Simulation summary

crystal & space group & functional & result \\
\hline
ordered Mg$_{0.5}$Zn$_{0.5}$Sr & No. 225 & MACE-MPA-0 (machine-learned potential) & polycrystalline shear modulus in the Voigt-Reuss-Hill approximation 14.38 GPa; E$_{Hill}$ 35.15 GPa; elastic constant C$_{11}$ 34.78 GPa; elastic constant C$_{12}$ 14.19 GPa; elastic constant C$_{44}$ 18.00 GPa; isotropic Poisson ratio (VRH) 0.222 \\
Ca$_3$CuAl$_3$Si$_2$ & No. 189 & MACE-MPA-0 (machine-learned potential) & polycrystalline shear modulus in the Voigt-Reuss-Hill approximation 41.79 GPa; E$_{Hill}$ 102.8 GPa; elastic constant C$_{11}$ 107.5 GPa; elastic constant C$_{12}$ 41.10 GPa; elastic constant C$_{13}$ 36.58 GPa; elastic constant C$_{33}$ 127.2 GPa \\
Al$_3$PAsSb & No. 8 & DFT (PBEsol) & polycrystalline shear modulus in the Voigt-Reuss-Hill approximation 36.98 GPa; E$_{Hill}$ 94.15 GPa; isotropic Poisson ratio (VRH) 0.273; Vickers hardness (empirical model) 5.583 GPa; longitudinal sound speed in the polycrystalline material 5.765 km/s \\
ScZn$_2$ & No. 191 & MACE-MPA-0 (machine-learned potential) & polycrystalline shear modulus in the Voigt-Reuss-Hill approximation 48.51 GPa; E$_{Hill}$ 119.1 GPa; elastic constant C$_{11}$ 164.9 GPa; elastic constant C$_{12}$ 43.61 GPa; elastic constant C$_{13}$ 38.78 GPa; elastic constant C$_{33}$ 102.0 GPa \\